Calculated properties

the reaction CCHC(C)CHO* + O* → CCHC(C)CO* + OH* on Ru(10-11); rev-vdW-DF2 (remark: not checked against measurements); reaction energy (each species adsorbed separately): 0.66 eV
hydrogenation of the surface acac ligand to Hacac* by NH3*, leaving NH2*, on Mo(110), Hacac: acetylacetone (enol), acac: acetylacetonate; rev-vdW-DF2 (remark: not checked against measurements); reaction energy (each species adsorbed separately): 0.41 eV